DFT results

[r2SCAN + a Boltzmann size-effect model] delta-Pd2Al3 [P-3m1], (10-10) top surface, current in that plane and perpendicular to [-12-10], single crystal with fully diffuse surfaces (remark: not checked against measurements; its bulk resistivity comes from a calculation that missed its lab check): resistivity of a 5 nm wide square wire at 295 K = 30.4 uOhm cm, resistivity of a 10 nm wide square wire at 295 K = 20.6 uOhm cm, resistivity of a 20 nm wide square wire at 295 K = 14.7 uOhm cm
[DFT-HSE06] h-BN [P63/mmc], C on N's site, at the measured lattice, charge 0, spin 1/2, about D3h symmetry, nucleus: N with 3 B at 1.44 to 1.45 Å, 2.54 Å from the atom with the most spin, mean of 6 alike: ¹⁴N isotropic hyperfine coupling constant = 0.53 MHz, ¹⁴N anisotropic hyperfine constant b (A∥ = a + 2b) = 1.21 MHz, e²Qq/h (¹⁴N) = -0.42 MHz, EFG asymmetry parameter η = 0.18, atomic spin population (Voronoi partitioning) = 0.023 electrons, p contribution to the site's PAW-sphere spin magnetisation = 0.016 electrons
[LAK on r2SCAN geometries] a-InGaZnO₄ (cooling rate 270 K/ps), In atom (bonded to 6 O; 2.97 Å from the defect) at interstitial H (charge +1; as a hydroxyl; nearest metals Ga at 2.6 Å, Zn at 2.7 Å, In at 2.7 Å, In at 3.0 Å and In at 3.0 Å) (remark: such values missed their lab check, which had only other elements; a learned potential made the glass; includes a lasting rearrangement of the glass): ¹¹⁵In C_Q = 133 MHz
[optB88-vdW//rev-vdW-DF2] NbH2Cp adsorbed on Si-terminated NbSi2(10-12) (remark: the same calculation in rev-vdW-DF2 missed its lab check; the surface itself rearranges): formation energy (reference species: Nb(s), CH₄(g), H₂(g)) = 2.69 eV
[rev-vdW-DF2] isolated Au atom on Ru(0001) precovered with 1 ML of fcc-site H (remark: the same calculation in r2SCAN+rVV10 missed its lab check on metal adatoms): energy of adsorption from the free atom (negative for stable adsorption) = -2.174 eV
[DFT-r2SCAN] amorphous Ga-Zn mixed oxide with a molar Ga-to-Zn ratio of 2:1, O atom (bonded to 2 Ga and 1 Zn; 3.49 Å from the defect) at interstitial H (charge -1; as a hydroxyl; nearest metals Ga at 2.5 Å, Ga at 2.5 Å, Zn at 2.9 Å, Ga at 3.0 Å and Ga at 3.2 Å) (remark: such values missed their lab check; a learned potential made the glass; metals trap two of the electrons, and in HSE06 such forms are almost never as stable as charge +1; includes a lasting rearrangement of the glass): ¹⁷O quadrupolar coupling constant C_Q = 4.71 MHz, EFG asymmetry parameter η = 0.49
[DFT-r2SCAN] F-doped Σ9 (221)[11̄0] symmetric tilt grain boundary of fcc Cu, replacing Cu at the most compressed boundary site, coverage of one solute atom per 0.77 nm² (remark: this method missed its lab check): E_seg relative to a substitutional site in bulk Cu (negative if bound) = -0.03 eV
[r2SCAN on r2SCAN+rVV10 geometries] silanol-terminated SiO₂ (α-cristobalite, (101) face) with 4.9 single ≡Si–OH sites per nm², C atom (in C4H11NSi; bonded to 2 H, N and C; one of 2 alike) of the adsorbed product of the step O-SiH2(NEt2)* + H → O-SiH(NEt2)* + H2 (earlier: SiH2(NEt2)2 binds at O-H and loses NEt2 as HNEt2), adsorption density 0.61 nm⁻² (remark: the product may have lower forms): Q_Bader of C (ground state) = 0.29 e, Bader charge of C with the core hole (hole charge included) = -0.76 e, gain in QTAIM electron population of the adsorbate due to the core hole (exaggerates the charge transfer) = 0.08, full span of initial-state C 1s XPS shifts within the set of like atoms (highest − lowest) = 0.34 eV
[ωB97M-V/SMD//B3LYP-D4] first TS of the aqueous In(OH)₂(H₂O)-PH₂ + HCl reaction (In-P bond breaking, cluster model of InP), 3 further explicit waters, etchant at 1 mol/L, its parts already together, a path on which the metal first binds the new group; at this point: In-Cl forms: Wiberg bond order (WBO) of the indium–phosphorus bond to the leaving group = 0.96, central In atomic charge (IAO) = 1.30 e, partial charge on the leaving phosphorus from intrinsic atomic orbital analysis = -0.21 e, Wiberg index for the partially formed In-Cl bond = 0.24
[DFT-PBEsol] Rh Σ5 (001) twist GB (fcc) with Zn, area per solute atom of 0.72 nm² (remark: the same calculation in r2SCAN missed its lab check): segregation energy at the most stable site, relative to a substitutional site in bulk Rh (negative = favorable segregation) = -0.26 eV
[DFT (LDA)] perovskite SrTiO3, (111) film clamped to the lattice of SrIrO3, space group Cc, pseudocubic axes a ≤ b ≤ c, single domain at 0 K and fixed strain (remark: the same calculation in r2SCAN+rVV10 missed its lab check; functionals disagree on how polar it is; seems to include a switch that may be irreversible; the cell is polar, so this may be a frozen ferroelectric's response; omits the quantum motion that keeps real SrTiO3 non-polar): out-of-plane εr between E = −1 and +1 MV/cm = 298, out-of-plane ΔP at 1 MV/cm (stiffer polarity) = 21.12 μC/cm2, stored energy density U (E = 1 MV/cm, out of plane, stiffer polarity) = 5.41 J/cm³
[LAK on r2SCAN geometries] amorphous InGaZnO_x (In/Ga/Zn molar ratio 2/1/2), O atom (bonded to 3 In and 1 Zn; to 2 In and 1 Zn without the defect; 3.89 Å from the defect) at an O vacancy holding one H (charge +1; as H on metal; the missing O was bonded to 1 In and 2 Ga; nearest metals Ga at 2.1 Å, Ga at 2.4 Å, In at 2.7 Å, Zn at 3.2 Å and Zn at 3.2 Å) (remark: such values missed their lab check; a learned potential made the glass): ¹⁷O quadrupolar coupling constant C_Q = -1.57 MHz